anatase TiO$_{2}$, (001) plane strained biaxially by -0.8% by DFT-PBEsol -> strain normal to the (001) plane 1.279 %
Nb$_{8}$Ag [I4/mmm], (001) plane strained biaxially by +0.5% by DFT-r2SCAN -> strain normal to the (001) plane -0.537 %
CdSnAs2 [P-4m2], +2.4% biaxial strain in the (001) plane by DFT-r2SCAN -> strain normal to the (001) plane -2.711 %
GaAl2BN4 [I-4], -1% biaxial strain in the (001) plane by DFT-PBEsol -> strain normal to the (001) plane 1.020 %